Relaxed structures from a DFT study of Sc(N(CH3)2)3 adsorbed on Al/Sc-terminated Al3Sc(111) precovered with 3.4 CH3CH(CH2)CH3 per nm²

They can include metastable forms and reference structures, such as a clean host or a free molecule. Learned potentials proposed many of the starting structures, and made any amorphous part.

A slab (Al84C34H81N3Sc29), relaxed in rev-vdW-DF2 with the first 56 atoms held:
231
Lattice="15.3199 0 0 -7.66 13.2674 0 0 0 30" pbc="T T F"
Sc 0 0 6
Al 7.66 0 6
Al 2.736 0.948 6
Al 10.396 0.948 6
Sc 5.471 1.895 6
Al 13.131 1.895 6
Al 0.547 2.843 6
Al 8.207 2.843 6
Al 3.283 3.791 6
Sc 10.943 3.791 6
Al -1.641 4.738 6
Al 6.019 4.738 6
Sc 1.094 5.686 6
Al 8.754 5.686 6
Al -3.83 6.634 6
Al 3.83 6.634 6
Al -1.094 7.581 6
Sc 6.566 7.581 6
Al 1.641 8.529 6
Al 9.301 8.529 6
Sc -3.283 9.477 6
Al 4.377 9.477 6
Al -0.547 10.424 6
Al 7.113 10.424 6
Al -5.471 11.372 6
Sc 2.189 11.372 6
Al -2.736 12.32 6
Al 4.924 12.32 6
Al 6.019 0.316 8.364
Al 13.678 0.316 8.364
Al 1.094 1.264 8.364
Sc 8.754 1.264 8.364
Al 3.83 2.211 8.364
Al 11.49 2.211 8.364
Sc -1.094 3.159 8.364
Al 6.566 3.159 8.364
Al 1.641 4.107 8.364
Al 9.301 4.107 8.364
Sc 4.377 5.054 8.364
Al 12.037 5.054 8.364
Al -0.547 6.002 8.364
Al 7.113 6.002 8.364
Al 2.189 6.95 8.364
Sc 9.848 6.95 8.364
Al -2.736 7.897 8.364
Al 4.924 7.897 8.364
Sc 0 8.845 8.364
Al 7.66 8.845 8.364
Al -4.924 9.793 8.364
Al 2.736 9.793 8.364
Al -2.189 10.74 8.364
Sc 5.471 10.74 8.364
Al 0.547 11.688 8.364
Al 8.207 11.688 8.364
Sc -4.377 12.636 8.364
Al 3.283 12.636 8.364
Al -0.529 1.569 10.722
Al 7.091 1.56 10.725
Al 4.95 3.469 10.735
Al 12.564 3.455 10.72
Al 2.71 5.357 10.704
Al 10.42 5.365 10.737
Al 8.185 7.248 10.717
Al 0.567 7.267 10.733
Al -1.657 9.142 10.727
Al 6.044 9.16 10.739
Al 3.809 11.038 10.722
Al -3.805 11.053 10.744
Al -6.032 12.93 10.719
Al 1.663 12.951 10.744
Al 4.337 0.572 10.808
Sc 12.069 0.61 10.758
Sc 2.223 2.51 10.755
Al 9.804 2.463 10.81
Al -0.043 4.363 10.795
Sc 7.696 4.404 10.756
Sc -2.151 6.3 10.76
Al 5.426 6.254 10.812
Al -4.417 8.151 10.808
Sc 3.32 8.197 10.76
Al 1.054 10.054 10.803
Sc 8.794 10.088 10.761
Al 6.523 11.937 10.798
Sc -1.059 11.986 10.765
Al 3.287 3.982 13.046
Al 7.647 0.175 13.096
Sc 5.358 1.902 13.108
Al 13.106 2.067 13.079
Al 0.514 2.748 13.081
Sc 10.837 3.784 13.095
Al 6.017 4.655 13.137
Sc 0.984 5.688 13.086
Al 8.743 5.863 13.072
Al 11.482 6.55 13.134
Sc 6.464 7.581 13.095
Al -1.109 7.76 13.105
Al 1.621 8.449 13.111
Sc -3.391 9.476 13.101
Al 4.376 9.657 13.091
Al 7.115 10.344 13.144
Sc 2.085 11.373 13.102
Al -5.494 11.551 13.098
Al -2.758 12.252 13.145
Sc 7.549 13.261 13.074
Al 10.391 0.87 13.158
Al 2.637 0.967 13.405
Al 8.121 2.865 13.394
Al -1.72 4.739 13.388
Al 3.744 6.659 13.393
Al 9.221 8.542 13.411
Al -0.638 10.451 13.424
Al 4.841 12.343 13.393
H 14.586 0.17 15.116
C 5.942 12.894 15.127
C 3.673 1.464 15.179
H 4.779 1.664 15.198
C 9.181 3.379 15.155
H 10.264 3.68 15.166
C -0.595 5.107 15.152
H 0.409 5.614 15.167
C 4.864 6.994 15.161
H 5.971 7.197 15.157
C -5.036 9.058 15.171
H -4.017 9.536 15.163
C 0.497 10.78 15.185
H 1.605 10.986 15.167
H 2.665 3.382 15.409
H 12.932 0.418 15.521
H -0.379 4.093 15.54
H 8.668 4.291 15.519
H 4.832 5.969 15.581
H 0.473 9.753 15.603
H -5.666 9.883 15.562
H 3.617 0.486 15.698
H 9.149 1.286 15.743
H -2.034 6.65 15.693
H 4.11 8.951 15.747
H 6.063 10.782 15.663
H 10.737 7.021 15.775
H -0.306 12.719 15.763
H 2.183 7.36 15.886
H 1.02 1.619 16.02
H 8.256 7.346 16.03
H -2.169 11.054 16.021
H 6.862 2.233 16.121
C 2.997 2.542 16.06
H 12.253 4.384 16.09
C 9.04 2.274 16.234
C -1.457 5.851 16.204
C 10.347 7.948 16.246
C 4.259 7.953 16.211
C -0.1 11.739 16.241
C 6.045 11.763 16.181
H 8.234 11.812 16.277
H 3.907 11.666 16.526
H 4.822 3.631 16.552
C 2.904 7.458 16.712
C 1.747 2.001 16.757
H 11.139 2.259 16.837
H 0.052 7.304 16.819
C 8.965 7.641 16.821
C -1.414 11.204 16.81
C 7.656 2.335 16.878
C -2.449 4.886 16.851
H -2.99 8.503 16.978
C 7.365 11.864 16.956
H 1.822 12.457 17.002
C 3.982 3.139 17.07
H 6.167 8.591 17.074
C 4.833 11.785 17.111
H 3.004 6.469 17.192
C 10.142 2.379 17.292
H 1.25 2.797 17.337
C -0.585 6.527 17.267
H 8.556 8.528 17.336
H -1.25 10.235 17.312
H 7.507 3.302 17.388
H -1.914 4.101 17.415
C 5.223 8.118 17.389
C -4.008 8.347 17.368
C 0.908 11.969 17.374
H 1.991 1.181 17.452
H -3.122 5.407 17.549
H 2.48 8.155 17.453
H 7.415 12.851 17.461
H 7.522 1.534 17.621
H 9.015 6.82 17.555
H -1.833 11.902 17.552
H 4.4 2.356 17.724
H 3.488 3.888 17.71
H 7.456 11.006 17.661
H 4.776 12.74 17.658
H 10.115 3.361 17.793
H 0.073 5.789 17.758
H 5.47 7.135 17.826
H -4.335 9.286 17.843
H 1.198 11.007 17.831
H 4.873 10.972 17.852
H -1.204 7 18.046
H 10.027 1.601 18.064
H -3.964 7.575 18.153
H 4.778 8.735 18.184
H 0.482 12.603 18.168
H -4.011 12.974 18.205
H -4.863 11.435 18.468
H 13.272 1.642 18.923
C -4.506 12.348 18.983
H -0.278 1.589 19.153
H 2.963 1.706 19.613
Sc 7.917 12.128 19.631
N -5.597 13.038 19.635
C 14.076 1.395 19.653
H -3.708 12.032 19.691
H 6.688 8.521 19.933
H 9.165 8.457 20.029
N 13.994 0.02 20.113
H 4.206 13.184 20.09
H 5.85 10.073 20.183
N 7.96 10.202 20.244
C 2.505 0.972 20.309
H -5.272 9.956 20.436
H 13.987 2.126 20.485
C 6.728 9.479 20.492
C 9.112 9.403 20.61
H 1.66 1.47 20.81
C 5.075 13.027 20.77
H 3.268 0.752 21.085
H 5.028 11.99 21.136
H 12.575 0.427 21.643
H 6.595 9.23 21.567
H 9.091 9.116 21.682

A slab (Al84C34H81N3Sc29), relaxed in rev-vdW-DF2 with the first 56 atoms held:
231
Lattice="15.3199 0 0 -7.66 13.2674 0 0 0 30" pbc="T T F"
Sc 0 0 6
Al 7.66 0 6
Al 2.736 0.948 6
Al 10.396 0.948 6
Sc 5.471 1.895 6
Al 13.131 1.895 6
Al 0.547 2.843 6
Al 8.207 2.843 6
Al 3.283 3.791 6
Sc 10.943 3.791 6
Al -1.641 4.738 6
Al 6.019 4.738 6
Sc 1.094 5.686 6
Al 8.754 5.686 6
Al -3.83 6.634 6
Al 3.83 6.634 6
Al -1.094 7.581 6
Sc 6.566 7.581 6
Al 1.641 8.529 6
Al 9.301 8.529 6
Sc -3.283 9.477 6
Al 4.377 9.477 6
Al -0.547 10.424 6
Al 7.113 10.424 6
Al -5.471 11.372 6
Sc 2.189 11.372 6
Al -2.736 12.32 6
Al 4.924 12.32 6
Al 6.019 0.316 8.364
Al 13.678 0.316 8.364
Al 1.094 1.264 8.364
Sc 8.754 1.264 8.364
Al 3.83 2.211 8.364
Al 11.49 2.211 8.364
Sc -1.094 3.159 8.364
Al 6.566 3.159 8.364
Al 1.641 4.107 8.364
Al 9.301 4.107 8.364
Sc 4.377 5.054 8.364
Al 12.037 5.054 8.364
Al -0.547 6.002 8.364
Al 7.113 6.002 8.364
Al 2.189 6.95 8.364
Sc 9.848 6.95 8.364
Al -2.736 7.897 8.364
Al 4.924 7.897 8.364
Sc 0 8.845 8.364
Al 7.66 8.845 8.364
Al -4.924 9.793 8.364
Al 2.736 9.793 8.364
Al -2.189 10.74 8.364
Sc 5.471 10.74 8.364
Al 0.547 11.688 8.364
Al 8.207 11.688 8.364
Sc -4.377 12.636 8.364
Al 3.283 12.636 8.364
Sc 12.025 0.616 10.643
Al -0.549 1.566 10.74
Al 7.105 1.578 10.724
Sc 2.177 2.573 10.697
Al -0.029 4.41 10.719
Sc 7.648 4.422 10.748
Sc -2.155 6.352 10.738
Al 8.21 7.236 10.749
Sc 3.325 8.211 10.681
Al 6.048 9.194 10.728
Al 3.829 11.064 10.732
Al 1.63 12.967 10.726
Al 9.845 2.512 10.801
Al 4.927 3.47 10.822
Al 12.569 3.485 10.752
Al 10.409 5.349 10.833
Al 2.762 5.365 10.801
Al 5.452 6.302 10.787
Al 0.573 7.258 10.756
Al -4.417 8.147 10.836
Al -1.67 9.175 10.769
Al 1.058 10.094 10.797
Sc 8.791 10.093 10.764
Al -3.835 11.062 10.757
Sc -1.125 12.001 10.84
Al 6.559 11.985 10.813
Al -6.049 12.986 10.786
Al 4.319 0.616 10.857
Al 13.168 1.929 12.893
Al 7.73 0.12 12.994
Al 0.436 2.832 13.039
Al -1.623 4.665 13.021
Al 1.638 8.447 12.981
Al 4.374 9.595 13
Al 10.373 0.874 13.139
Al 2.639 1 13.139
Al 8.277 2.77 13.054
Sc 1.075 5.648 13.115
Sc 6.498 7.599 13.075
Sc -3.37 9.454 13.143
Al 7.053 10.382 13.137
Sc 2.118 11.363 13.125
Al -5.449 11.525 13.066
Al 4.837 12.257 13.134
Sc 5.468 1.889 13.2
Al 8.782 5.77 13.186
Al 11.499 6.532 13.154
Al 3.203 3.749 13.268
Al 6.104 4.702 13.251
Al 3.8 6.775 13.258
Sc 15.155 0.02 13.449
Al -1.125 7.625 13.418
Al 9.204 8.549 13.376
Al -0.551 10.418 13.414
Sc 11.03 3.634 13.523
Al -2.796 12.277 13.492
C 5.943 3.827 15.142
C 2.512 4.494 15.12
H 1.712 5.275 15.126
C 4.747 7.294 15.119
H 5.784 7.721 15.12
H 1.891 10.598 15.115
H 5.607 2.764 15.203
H -4.048 8.61 15.22
C -5.116 8.919 15.208
C 0.764 10.607 15.175
C -2.491 13.238 15.328
H 4.774 1.011 15.386
H -0.339 6 15.445
C -0.619 7.068 15.363
H 0.58 9.546 15.422
H 6.252 0.038 15.507
Sc 12.381 0.895 15.516
H 8.06 3.817 15.539
H 3.366 5.081 15.488
H 3.463 9.018 15.512
H -5.154 9.976 15.522
H 8.237 0.179 15.613
N 14.506 0.18 15.57
N 11.64 3.018 15.633
H 5.081 4.349 15.583
H 4.89 6.324 15.621
H 0.283 7.635 15.646
H -2.062 9.37 15.629
H 1.739 2.574 15.741
H -1.832 4.053 15.704
H -5.105 12.203 15.672
H 9.222 7.089 15.83
H 7.551 8.995 15.816
H 6.45 11.374 15.832
H -0.452 2.232 15.909
H 9.654 2.329 15.966
H 7.243 6.131 16.021
C 7.129 3.954 16.119
H -2.65 6.894 16.056
H 2.115 6.997 16.114
C 3.94 8.2 16.091
C 2.111 3.49 16.231
H 8.118 11.853 16.229
C 12.555 3.96 16.282
C 9.471 8.069 16.281
C 7.062 12.176 16.276
H 2.077 12.827 16.304
C -0.334 1.265 16.423
C 10.38 3.038 16.394
H 9.929 4.053 16.381
H 12.106 4.969 16.353
C -1.709 7.351 16.417
H -2.857 11.413 16.425
C 0.425 11.416 16.446
C 0.983 12.834 16.435
H 0.111 4.317 16.515
H -0.672 11.465 16.529
C -3.115 12.483 16.535
H 4.065 2.561 16.596
C -1.935 8.848 16.596
C -4.634 12.59 16.589
H 2.717 0.376 16.69
H 0.736 1.159 16.674
C 8.18 8.762 16.691
H 5.588 9.51 16.699
H 7.054 1.868 16.77
C 7.191 5.331 16.772
C 2.839 7.429 16.812
H 4.121 11.635 16.756
C 3.276 3.095 17.136
C 1.001 4.07 17.109
C 4.842 8.841 17.147
H -1.066 9.3 17.085
C 7.082 2.876 17.205
H -2.812 9.065 17.219
H 8.405 9.715 17.199
H 12.815 3.651 17.316
H 6.795 12.264 17.346
H 8.434 0.087 17.383
N 12.008 0.358 17.441
H 14.435 1.295 17.388
H 8.078 5.416 17.42
H 6.299 5.504 17.401
H 3.272 6.608 17.41
H -4.145 7.185 17.35
H 7.599 8.139 17.385
H 10.526 2.77 17.456
H 2.291 8.09 17.502
H -5.038 12.034 17.451
H 3.727 3.986 17.606
H 1.342 4.996 17.599
C 10.275 7.778 17.552
H 2.046 10.541 17.604
H -1.258 5.652 17.74
H 5.375 8.063 17.717
C 0.961 10.684 17.688
C 4.17 12.215 17.697
H 6.183 2.999 17.831
C -1.359 6.744 17.783
H 0.518 9.687 17.815
H 2.921 2.438 17.947
H 7.96 2.938 17.869
H 0.697 3.364 17.898
H 4.244 9.425 17.864
H -1.442 12.907 17.904
C -2.539 12.971 17.873
H 4.843 0.753 18.056
H -0.399 7.153 18.142
H -4.748 8.712 18.058
H 9.653 7.207 18.261
H 4.993 11.783 18.306
H 3.233 12.024 18.254
H -2.127 6.986 18.536
H 12.265 2.141 18.552
H 0.763 11.26 18.607
C 12.036 1.075 18.694
H -2.938 12.368 18.706
H 11.066 1.01 19.237
H 12.807 0.663 19.383

A slab (Al84C34H81N3Sc29), relaxed in rev-vdW-DF2 with the first 56 atoms held:
231
Lattice="15.3199 0 0 -7.66 13.2674 0 0 0 30" pbc="T T F"
Sc 0 0 6
Al 7.66 0 6
Al 2.736 0.948 6
Al 10.396 0.948 6
Sc 5.471 1.895 6
Al 13.131 1.895 6
Al 0.547 2.843 6
Al 8.207 2.843 6
Al 3.283 3.791 6
Sc 10.943 3.791 6
Al -1.641 4.738 6
Al 6.019 4.738 6
Sc 1.094 5.686 6
Al 8.754 5.686 6
Al -3.83 6.634 6
Al 3.83 6.634 6
Al -1.094 7.581 6
Sc 6.566 7.581 6
Al 1.641 8.529 6
Al 9.301 8.529 6
Sc -3.283 9.477 6
Al 4.377 9.477 6
Al -0.547 10.424 6
Al 7.113 10.424 6
Al -5.471 11.372 6
Sc 2.189 11.372 6
Al -2.736 12.32 6
Al 4.924 12.32 6
Al 6.019 0.316 8.364
Al 13.678 0.316 8.364
Al 1.094 1.264 8.364
Sc 8.754 1.264 8.364
Al 3.83 2.211 8.364
Al 11.49 2.211 8.364
Sc -1.094 3.159 8.364
Al 6.566 3.159 8.364
Al 1.641 4.107 8.364
Al 9.301 4.107 8.364
Sc 4.377 5.054 8.364
Al 12.037 5.054 8.364
Al -0.547 6.002 8.364
Al 7.113 6.002 8.364
Al 2.189 6.95 8.364
Sc 9.848 6.95 8.364
Al -2.736 7.897 8.364
Al 4.924 7.897 8.364
Sc 0 8.845 8.364
Al 7.66 8.845 8.364
Al -4.924 9.793 8.364
Al 2.736 9.793 8.364
Al -2.189 10.74 8.364
Sc 5.471 10.74 8.364
Al 0.547 11.688 8.364
Al 8.207 11.688 8.364
Sc -4.377 12.636 8.364
Al 3.283 12.636 8.364
Al -0.528 1.57 10.723
Al 7.092 1.56 10.726
Al 4.951 3.469 10.735
Al 12.564 3.455 10.72
Al 2.71 5.357 10.705
Al 10.421 5.365 10.737
Al 8.186 7.248 10.717
Al 0.567 7.267 10.733
Al -1.656 9.143 10.727
Al 6.045 9.16 10.739
Al 3.809 11.039 10.722
Al -3.805 11.053 10.744
Al -6.032 12.93 10.719
Al 1.663 12.951 10.744
Al 4.338 0.573 10.808
Sc 12.07 0.61 10.758
Sc 2.224 2.51 10.755
Al 9.805 2.463 10.81
Al -0.043 4.363 10.796
Sc 7.696 4.404 10.756
Sc -2.151 6.3 10.761
Al 5.427 6.254 10.812
Al -4.417 8.151 10.808
Sc 3.321 8.198 10.761
Al 1.055 10.054 10.803
Sc 8.794 10.088 10.762
Al 6.523 11.938 10.799
Sc -1.058 11.986 10.766
Al 3.287 3.982 13.047
Al 7.648 0.175 13.097
Sc 5.359 1.902 13.108
Al 13.107 2.068 13.079
Al 0.515 2.75 13.084
Sc 10.838 3.785 13.094
Al 6.017 4.655 13.137
Sc 0.985 5.689 13.088
Al 8.744 5.863 13.073
Al 11.482 6.551 13.134
Sc 6.465 7.582 13.095
Al -1.108 7.762 13.104
Al 1.623 8.449 13.113
Sc -3.39 9.477 13.101
Al 4.377 9.658 13.092
Al 7.116 10.344 13.145
Sc 2.086 11.373 13.104
Al -5.493 11.552 13.098
Al -2.757 12.252 13.144
Sc 7.55 13.262 13.074
Al 10.392 0.87 13.158
Al 2.639 0.968 13.406
Al 8.122 2.865 13.396
Al -1.721 4.74 13.392
Al 3.745 6.659 13.396
Al 9.222 8.543 13.413
Al -0.638 10.452 13.427
Al 4.843 12.344 13.394
H 14.588 0.175 15.115
C 5.945 12.898 15.127
C 3.681 1.463 15.179
H 4.788 1.656 15.197
C 9.186 3.379 15.155
H 10.267 3.685 15.164
C -0.598 5.115 15.156
H 0.408 5.618 15.168
C 4.869 6.993 15.162
H 5.976 7.193 15.155
C -5.034 9.063 15.172
H -4.016 9.544 15.162
C 0.497 10.78 15.189
H 1.605 10.984 15.169
H 2.685 3.387 15.412
H 12.934 0.421 15.52
H -0.387 4.102 15.547
H 8.67 4.289 15.52
H 4.835 5.968 15.583
H 0.471 9.753 15.607
H -5.666 9.889 15.562
H 3.621 0.485 15.698
H 9.155 1.285 15.741
H -2.033 6.667 15.689
H 4.114 8.95 15.746
H 6.073 10.788 15.669
H 10.748 7.032 15.786
H -0.299 12.722 15.768
H 2.194 7.35 15.899
H 1.03 1.633 16.021
H 8.264 7.346 16.037
H -2.168 11.061 16.023
H 6.873 2.233 16.134
C 3.012 2.544 16.062
H 12.246 4.407 16.099
C 9.051 2.273 16.233
C -1.458 5.869 16.204
C 4.269 7.954 16.212
C -0.097 11.74 16.245
C 6.05 11.77 16.184
C 10.353 7.958 16.252
H 8.239 11.824 16.289
H 3.911 11.67 16.524
H 4.844 3.622 16.553
C 2.918 7.458 16.722
C 1.759 2.01 16.758
H 11.154 2.255 16.821
H 0.056 7.32 16.81
C 8.972 7.646 16.827
C -1.414 11.21 16.813
C 7.671 2.334 16.887
C -2.452 4.91 16.856
H -2.988 8.525 16.986
C 7.367 11.878 16.963
H 1.826 12.451 17.007
C 4.002 3.134 17.071
H 6.179 8.602 17.061
C 4.835 11.789 17.111
H 3.023 6.473 17.209
C 10.161 2.375 17.284
H 1.268 2.809 17.339
C -0.583 6.547 17.263
H 8.558 8.533 17.338
H -1.253 10.241 17.317
H 7.526 3.301 17.399
H -1.92 4.127 17.424
C 5.239 8.126 17.384
C -4.006 8.367 17.374
C 0.91 11.966 17.379
H 1.999 1.188 17.453
H 2.493 8.158 17.46
H 7.412 12.869 17.462
H 7.542 1.534 17.631
H -3.123 5.437 17.552
H 9.025 6.829 17.564
H -1.832 11.91 17.553
H 4.416 2.348 17.724
H 3.512 3.885 17.713
H 7.456 11.026 17.675
H 4.776 12.744 17.66
H 10.138 3.357 17.786
H 0.073 5.809 17.757
H 5.494 7.145 17.821
H -4.339 9.308 17.842
H 1.198 11.002 17.834
H 4.874 10.975 17.851
H -1.199 7.026 18.04
H 10.049 1.596 18.056
H -3.961 7.6 18.164
H 4.796 8.741 18.181
H 0.486 12.599 18.174
H -3.987 13.003 18.258
H -4.832 11.46 18.523
H 13.27 1.67 18.888
C -4.493 12.382 19.033
H -0.278 1.609 19.107
C 14.077 1.43 19.618
H 2.945 1.746 19.621
Sc 7.91 12.162 19.639
N -5.604 13.072 19.651
H -3.708 12.083 19.762
H 9.122 8.479 20.049
H 6.646 8.574 19.965
N 13.989 0.065 20.103
H 4.2 13.246 20.097
H 5.829 10.138 20.209
C 2.476 1.019 20.317
N 7.941 10.24 20.263
H 13.998 2.178 20.436
H -5.294 9.969 20.445
C 6.7 9.535 20.519
C 9.084 9.428 20.626
H 1.617 1.519 20.792
C 5.071 13.094 20.773
H 3.223 0.815 21.113
H 5.019 12.064 21.158
H 12.584 0.511 21.634
H 6.568 9.293 21.595
H 9.065 9.146 21.7

A slab (Al84C34H81N3Sc29), relaxed in rev-vdW-DF2 with the first 56 atoms held:
231
Lattice="15.3199 0 0 -7.66 13.2674 0 0 0 30" pbc="T T F"
Sc 0 0 6
Al 7.66 0 6
Al 2.736 0.948 6
Al 10.396 0.948 6
Sc 5.471 1.895 6
Al 13.131 1.895 6
Al 0.547 2.843 6
Al 8.207 2.843 6
Al 3.283 3.791 6
Sc 10.943 3.791 6
Al -1.641 4.738 6
Al 6.019 4.738 6
Sc 1.094 5.686 6
Al 8.754 5.686 6
Al -3.83 6.634 6
Al 3.83 6.634 6
Al -1.094 7.581 6
Sc 6.566 7.581 6
Al 1.641 8.529 6
Al 9.301 8.529 6
Sc -3.283 9.477 6
Al 4.377 9.477 6
Al -0.547 10.424 6
Al 7.113 10.424 6
Al -5.471 11.372 6
Sc 2.189 11.372 6
Al -2.736 12.32 6
Al 4.924 12.32 6
Al 6.019 0.316 8.364
Al 13.678 0.316 8.364
Al 1.094 1.264 8.364
Sc 8.754 1.264 8.364
Al 3.83 2.211 8.364
Al 11.49 2.211 8.364
Sc -1.094 3.159 8.364
Al 6.566 3.159 8.364
Al 1.641 4.107 8.364
Al 9.301 4.107 8.364
Sc 4.377 5.054 8.364
Al 12.037 5.054 8.364
Al -0.547 6.002 8.364
Al 7.113 6.002 8.364
Al 2.189 6.95 8.364
Sc 9.848 6.95 8.364
Al -2.736 7.897 8.364
Al 4.924 7.897 8.364
Sc 0 8.845 8.364
Al 7.66 8.845 8.364
Al -4.924 9.793 8.364
Al 2.736 9.793 8.364
Al -2.189 10.74 8.364
Sc 5.471 10.74 8.364
Al 0.547 11.688 8.364
Al 8.207 11.688 8.364
Sc -4.377 12.636 8.364
Al 3.283 12.636 8.364
Sc 12.029 0.619 10.638
Al -0.547 1.566 10.741
Al 7.113 1.586 10.711
Sc 2.176 2.572 10.697
Al -0.022 4.415 10.724
Sc 7.657 4.422 10.744
Sc -2.15 6.354 10.741
Al 8.208 7.234 10.748
Sc 3.33 8.202 10.684
Al -1.679 9.177 10.738
Al 6.037 9.193 10.737
Al -3.85 11.067 10.74
Al 4.314 0.62 10.841
Al 9.855 2.509 10.796
Al 4.93 3.474 10.814
Al 12.576 3.486 10.754
Al 10.416 5.35 10.836
Al 2.758 5.364 10.805
Al 5.455 6.298 10.788
Al 0.576 7.275 10.792
Al -4.421 8.141 10.83
Al 1.07 10.096 10.822
Sc 8.78 10.091 10.77
Al 3.811 11.064 10.775
Sc -1.133 12.013 10.802
Al 6.547 11.982 10.818
Al -6.052 12.983 10.782
Al 1.638 12.956 10.754
Al 13.171 1.914 12.895
Al 7.712 0.136 12.973
Al 8.299 2.771 13.041
Al -1.605 4.671 13.019
Al 1.674 8.463 13.049
Al 4.344 9.589 13.042
Al 10.387 0.878 13.149
Al 2.65 0.992 13.131
Al 0.44 2.827 13.052
Sc 1.087 5.644 13.141
Sc 6.503 7.59 13.077
Sc -3.379 9.452 13.11
Al 7.035 10.372 13.137
Al -5.448 11.524 13.062
Sc 5.482 1.89 13.166
Al 8.791 5.771 13.188
Al 11.509 6.542 13.17
Al -0.601 10.377 13.196
Al 4.826 12.261 13.155
Al 3.219 3.735 13.254
Al 6.133 4.681 13.252
Al 3.81 6.76 13.27
Sc 2.05 11.347 13.279
Sc 15.161 0.009 13.433
Al 9.214 8.546 13.386
Al -2.795 12.294 13.42
Sc 11.049 3.639 13.515
Al -1.132 7.622 13.476
C 5.989 3.745 15.127
C 2.58 4.455 15.124
H 1.793 5.249 15.15
C 4.804 7.208 15.128
H 5.828 7.664 15.116
C 0.317 10.909 15.072
H 5.622 2.691 15.175
H -3.997 8.77 15.236
C -5.097 8.96 15.212
C -2.482 13.147 15.312
H 4.767 0.904 15.445
C -0.488 7.123 15.406
H 0.101 9.874 15.368
H 2.508 11.309 15.422
H -0.562 11.492 15.387
H 8.11 3.679 15.499
H 3.45 5.026 15.473
H -0.157 6.066 15.471
H -5.246 10.009 15.52
H -1.401 13.232 15.506
N 14.555 0.128 15.575
H 8.679 0.216 15.601
Sc 12.463 0.919 15.553
N 11.749 3.05 15.616
H -1.702 4.047 15.647
H 5.147 4.279 15.592
H 4.991 6.225 15.586
H 0.409 7.729 15.624
H 3.387 8.797 15.612
H 1.835 2.521 15.734
H -5.162 12.514 15.7
H 9.419 7.044 15.848
H 7.579 8.793 15.816
H 6.429 11.334 15.802
H -1.975 9.394 15.865
C 1.5 11.374 15.944
H -0.37 2.161 15.98
H 9.763 2.391 15.984
H 7.354 5.998 16.028
C 7.189 3.823 16.094
H -3.04 11.209 16.116
H 8.135 11.727 16.106
C 2.193 3.439 16.23
C 12.676 4.01 16.218
H 12.25 5.032 16.222
H -2.488 6.931 16.182
C 4.006 8.059 16.161
C 7.101 12.096 16.23
H 10.032 4.142 16.271
C 9.575 8.048 16.289
C -0.2 1.169 16.431
C 10.485 3.131 16.363
H 2.251 6.771 16.448
C -3.117 12.267 16.427
C 1.321 12.818 16.425
H 0.193 4.262 16.506
C -1.528 7.358 16.526
H 5.599 9.513 16.53
H 0.89 1.059 16.563
H 4.142 2.498 16.616
C -4.593 12.576 16.642
H 7.104 1.721 16.695
C 8.224 8.62 16.693
C 7.288 5.188 16.769
C -1.735 8.845 16.791
H 1.619 9.378 16.816
H 2.243 13.233 16.86
H 2.942 0.33 17.036
C 3.081 7.198 17.022
H 4.328 11.715 17.019
C 3.357 3.051 17.142
C 1.073 3.998 17.108
C 4.943 8.832 17.09
C 1.617 10.424 17.145
C 7.138 2.719 17.155
H -0.821 9.284 17.212
H 8.356 9.592 17.199
H 0.536 12.852 17.197
H 12.918 3.76 17.271
H 6.908 12.16 17.317
H -0.657 1.151 17.442
H 10.619 2.946 17.446
H 8.181 5.244 17.413
H 6.405 5.373 17.406
H -3.979 7.325 17.373
H 7.702 7.947 17.386
H -5.043 11.878 17.367
N 12.153 0.493 17.529
H 3.646 6.368 17.481
H -2.546 9.02 17.51
H 3.816 3.946 17.597
H 1.41 4.908 17.627
C 10.402 7.856 17.564
H 5.576 8.136 17.661
H 2.517 10.602 17.741
H -1.326 12.075 17.674
H 6.243 2.83 17.789
H 8.02 2.76 17.815
H -1.05 5.594 17.751
C -1.138 6.682 17.847
H 2.651 7.79 17.845
H 4.369 9.426 17.816
H 0.746 10.571 17.803
C -2.37 12.407 17.759
H 0.757 3.273 17.875
C 4.365 12.373 17.906
H 2.997 2.414 17.965
H -4.687 8.827 18.033
H 5.291 0.189 18.098
H -0.166 7.069 18.198
H 9.827 7.264 18.295
H 12.392 2.36 18.501
H -2.852 11.798 18.542
H 5.207 12.02 18.542
H 3.439 12.198 18.494
H -1.885 6.895 18.631
C 12.194 1.304 18.725
H 11.24 1.255 19.297
H 12.991 0.961 19.422
